Calculated properties

PBEsol on r²SCAN geometries predicts that an Zn atom occupying an W site in amorphous W36Si14N50 (avg. over sites) (remark: not checked against measurements; a learned potential made the glass; the glass settled further at some sites; only 2 sites gave a value; sites were chosen for an easy hop of the host's atom) has a hopping barrier to a neighbouring vacant W site of 0.54 eV.
RPBE on r²SCAN geometries predicts that one impact of a neutral 25 eV Xe atom on Si(100)-2×1 fully covered by Cl-Si-Si-Cl dimers (incidence normal to the surface, impact site 0.1 Å from the uppermost Si atom, passing 0.75 Å from Cl sitting 1.9 Å above the top and 0.10 Å from Si sitting at the top, target at 0 K, taken at the strongest force on the projectile) (remark: not checked against measurements; one trajectory, not a mean) has an E_pot relative to the resting slab plus the isolated projectile of 6.67 eV.
r²SCAN with half a core hole predicts that an O atom (neighbours Ga at 2.04 Å (which has 5 O), In at 2.14 Å (5 O), In at 2.26 Å (6 O), In at 2.26 Å (5 O); 2.24 Å from the defect) at an O vacancy (charge +2; the missing O was bonded to 3 In and 1 Ga; nearest metals In at 2.3 Å, In at 2.3 Å, Ga at 2.5 Å, In at 2.9 Å and Ga at 3.6 Å) in amorphous In-Ga oxide (In:Ga = 1:2) (1 eV broadening, energy scale calibrated to ZnO's measured peak) (remark: not checked against measurements; a learned potential made the glass; includes a lasting rearrangement of the glass) has an O K-edge absorption cross section at the 1st of 3 peaks of 1.48 Mb, an O K-edge absorption cross section at the 2nd of 3 peaks of 0.82 Mb and an oxygen K-edge X-ray absorption cross section at peak 3 of 3 of 0.46 Mb.
r²SCAN with semicore states predicts that an In atom (bonded to 6 O at 2.15 to 2.48 Å) in amorphous In-Zn mixed oxide with a molar In-to-Zn ratio of 1:2 (non-defective cell, melt-quench realization 5) (remark: such values missed their lab check, which had only other elements; a learned potential made the glass) has an indium-115 quadrupolar coupling C_Q of 272 MHz.
PBE0-D3(BJ) on r²SCAN+rVV10 geometries predicts that the reaction Al-O + H2 → Al-H + H-O of one molecule with one Al-O bond in glassy Al2SiO5 (one typical site with d(Al–O) = 1.87 Å, CN(attacked Al) = 5 O, CN(leaving O) = 4 Al, ∠Al–O–Al = 84°, 123° and 138° to this bond) (remark: a learned potential made the glass) has a theoretical supercell bandgap at the Γ point prior to insertion of the molecule of 6.47 eV, a theoretical supercell band gap at Γ with the unreacted molecule nearby of 6.56 eV, a theoretical band gap Eg at Γ for the transition structure of 5.69 eV and a theoretical Γ–Γ gap of the periodic cell in the product configuration of 6.62 eV.
r²SCAN+rVV10 predicts that the band of the bend of OH bonded to Si (mixed with the motion of the slab's own bonds; the higher in wavenumber of 2 such; one mode per cell) at the reacting site before the step O-H* + SiCl4 → O-SiCl3* + HCl on a-SiO2 terminated by OH at an areal density of 4.1 nm⁻² (A_cell = 1.5 nm²) (remark: not checked against measurements; one small patch, and a learned potential made the glass; less sure, as it couples to atoms that were held) has a surface-normal component of the infrared intensity per cell of 79 km/mol.
PBE0-D3(BJ)/SMD//B3LYP-D4 gives the oxidation of the Ge–Si bond in the SiGe cluster model GeHF2-SiH3 by H2O2 in aqueous solution (3 extra explicit H2O, [etchant] = 1 M, multistep oxidation pathway) (remark: this method missed its lab check; ωB97M-V's barriers for Ge and SiGe are far above those from measured etch rates) a ΔG‡(25 °C, largest rise from reactants or any earlier minimum) of 71.1 kJ mol⁻¹ and a log10(k_Eyring/s⁻¹) per bond at 25 °C with 1 mol/L etchant of 0.3.
r²SCAN+rVV10 gives one CO molecule in amorphous TiSi2O6 (at one cell's bottleneck, in a ring of 3 Ti, 4 Si and 7 O atoms, centred 2.13 Å from the nearest atom of the undisturbed glass, closest contact C to O 2.46 Å, at the transition state) (remark: a learned potential made the glass) a highest harmonic eigenfrequency of the guest with the glass immobilised of 2150 cm^-1, a 2nd highest guest harmonic frequency in the frozen-host approximation of 300 cm^-1, a 3rd highest harmonic frequency of the guest (host atoms fixed) of 270 cm^-1, a 4th highest harmonic normal-mode frequency of the gas species with the glass network fixed of 230 cm^-1 and a 5th highest harmonic normal-mode frequency of the gas species with the glass network fixed of 180 cm^-1.
ωB97X-D3(BJ) gives the vapor-phase ligand metathesis of Al(CH3)2Cl with SiH(CH3)3 giving AlH(CH3)2 and SiCl(CH3)3 an Al-H distance (new bond, first product) of 1.59 Å, an Al–H Mayer bond order in the first product (new bond) of 0.94, a q_Hirshfeld(Al) in product 1 of 0.55 e, a d(Si–Cl) of the new bond in the second product of 2.08 Å, a second-product Mayer bond order for the newly created Si–Cl bond of 1.09 and a Hirshfeld charge on Si in the second product of 0.39 e.
r²SCAN on r²SCAN+rVV10 geometries gives an unsupported (100) nanosheet comprising 6 cationic layers of antipolar Pbca-HfO2 (2 O removed from each face of the 26 Å² slab cell with 2 F added for each one, indexed using cell edges of 10.0, 5.2 and 5.0 Å) (remark: not checked against measurements; the bare film is only metastable) a formation energy of the F-substituted slab from the clean slab and HF with loss of H2O, per O replaced by 2 F (negative if favourable) of -2.650 eV.
r²SCAN with semicore states gives an In atom (bonded to 5 O at 2.11 to 2.21 Å) in amorphous In-Ga-Zn oxide (In:Ga:Zn = 3:2:1) (defect-free, quenched sample 4) (remark: such values missed their lab check, which had only other elements; a learned potential made the glass; the sign means little, as η is near 1) an indium-115 quadrupolar coupling C_Q of 143 MHz.
rev-vdW-DF2 predicts that *CH3CH2OH → *CH3CH2O + *H on Mo(110) predosed with iodine to 5.3 atoms nm⁻² (lateral cell area: 1.12 nm²) (remark: this method missed its lab check on clean surfaces' barriers; the layer rearranges into a higher form than its reference, and a lower one may exist) has an Ea from the adsorbed reactant of 0.48 eV, a reverse reaction barrier with respect to separately adsorbed products of 1.50 eV and a ΔΔE_TS (covered − clean, each vs. gas phase) of 0.37 eV.
r²SCAN+rVV10//rev-vdW-DF2 gives SiH2Cl2 adsorbed on Si-terminated IrSi(011) (b < a < c) precovered with 5.1 F nm⁻² (lateral cell area: 1.57 nm²) (remark: the same calculation in rev-vdW-DF2 missed its lab check on clean surfaces; it may split as it lands) an E_ads (negative if bound) of -0.70 eV.
LAK on r²SCAN geometries gives a Ga atom (bonded to 5 O; 2.49 Å from the defect) at interstitial H (charge -1; as H on metal; nearest metals Ga at 1.5 Å, Zn at 2.4 Å, Ga at 2.5 Å, Ga at 2.9 Å and Ga at 3.3 Å) in amorphous Ga-Zn mixed oxide with a molar Ga-to-Zn ratio of 2:1 (remark: such values missed their lab check; a learned potential made the glass; usually not the lowest form at this charge) a ⁷¹Ga quadrupole coupling constant (C_Q) of 22.1 MHz.
transition-state theory on r²SCAN+rVV10 predicts that a single W adatom on the Al_0.75Ag_0.25 top layer of Al(111) (remark: not checked against measurements; a lower site may have been missed; the adatom is metastable, as it's lower once it enters or rearranges the surface; functionals disagree on its spin; the added element's arrangement is assumed; the prefactor is assumed, and may be tenfold off) has a single-path rate of place exchange between adatom and surface atom at 25 °C of 350000 s⁻¹, a single-path rate of place exchange between adatom and surface atom at 100 °C of 1.2e+07 s⁻¹, a single-path rate of place exchange between adatom and surface atom at 250 °C of 8e+08 s⁻¹ and a single-path rate of place exchange between adatom and surface atom at 400 °C of 8.6e+09 s⁻¹.
r²SCAN on HSE06 geometries predicts that the aluminum-nitrogen pair (Al_Sn–N_O) in cassiterite (SnO2) (charge -1, spin 1/2, about C2v symmetry, nucleus: Sn with 5 O at 2.07 to 2.09 Å and 1 N at 2.11 Å, 2.11 Å from the atom with the most spin, mean of 2 alike) (remark: the isotropic part lacks core polarization) has a Fermi contact term of the ¹¹⁹Sn hyperfine interaction of 512 MHz and a ¹¹⁹Sn dipolar hyperfine coupling T (A∥ = a_iso + 2T) of 12.1 MHz.
harmonic transition-state theory on rev-vdW-DF2 predicts that the reaction H2* → 2 H* on Rh(211) precovered with 2.2 hfac per nm² (1.78 nm² cell, hfac: hexafluoroacetylacetonate) (remark: this method missed its lab check on clean surfaces' barriers; the search may have missed a lower arrangement of the layer; any barrier to entering the layer is left out) has a log10 of the reactive sticking probability at 300 °C, assuming no blocking by the layer of 0.0.
HSE06 (relaxed in HSE06) gives interstitial H in amorphous In2O3 (in cells of 150 atoms) (Fermi level at the conduction band minimum, against ½H2) (remark: a learned potential made the glass; not checked against measurements) a formation energy spread (1σ) over sites at charge +1 of 0.26 eV and a standard deviation σ of the site-resolved formation energies at charge -1 (hydridic H only at charge -1) of 0.38 eV.
HSE06 on r²SCAN+rVV10 geometries predicts that wz-AlN:Mg,Hf with 8.33% Mg and 8.33% Hf as percentages of all cation sites ((0001)-oriented film at -2% biaxial strain, single Al40Mg4Hf4N48 special quasirandom structure, lowest unconstrained polarization-switching path found for 48 formula units) has a theoretical E_gap (at the transition state) of 3.72 eV.
HSE06 ΔSCF predicts that an N atom (bonded to 2 H at 1.03 to 1.04 Å and 2 Si at 1.82 to 1.83 Å; bonded to the added H; 3.0 Å into the amorphous Si3N4 from the interface) at interstitial H (charge +1; 3.3 Å into the amorphous Si3N4 from the interface) in a stack of Si3N4 film on the Si(111) substrate (remark: atoms' shifts narrowly missed their lab check; one small model of the interface) has a ΔBE (N 1s, same atom, with defect minus without) of 3.16 eV.
rev-vdW-DF2 predicts that the reaction Al(N(CH3)2)(Me-amd)* → Al(N(CH3)2)* + Me-amd* on Al-terminated Ni2Al3(10-11) (Me-amd: N,N'-dimethylacetamidinate) (remark: this method missed its lab check) has an Ea from the adsorbed reactant of 0.74 eV.
harmonic transition-state theory on r²SCAN+rVV10//rev-vdW-DF2 predicts that the reaction N2* → 2 N* on Si-terminated tetragonal WSi2(112) precovered with 14.5 Si per nm² (lateral cell area: 1.24 nm²) (remark: the same calculation in rev-vdW-DF2 missed its lab check on clean surfaces' barriers; the barrier may be far too high, as the path may not begin at the reactant's lowest pose; the search may have missed a lower arrangement of the layer) has a log10 of the reverse reaction rate per site in s⁻¹ at unit coverages and 300 °C of -24.9 and a log10 of the reaction probability per gas-surface collision at 300 °C of -7.8.
rev-vdW-DF2 gives the reaction 5 MoO2Cl2(g) + 31/2 SiH3N(CH3)2(g) → Mo5Si3(s) + 5/2 SiCl4(g) + 31/2 CH3NCH2(g) + 10 SiO(g) + 31 H2(g) (remark: this method missed its lab check, putting depositions too far uphill) an electronic reaction energy ΔEr of 27.09 eV, a reaction free energy at 200 °C with each gas at 1 bar of 0.13 eV, a reaction free energy at 300 °C with each gas at 1 bar of -4.65 eV and a reaction free energy at 400 °C with each gas at 1 bar of -9.48 eV.
HSE06+D3(BJ) predicts that V_Se with an added Cl in the near-interface region of amorphous HfO2 on a WSe2 monolayer (within 1L WSe2, 1.6 Å away from interface no. 1) (remark: one site in one model; one charge is only metastable; its depth differs with its charge; this method missed its lab check) has a (-2/-3) charge transition level above the VBM of monolayer WSe2 of 1.77 eV.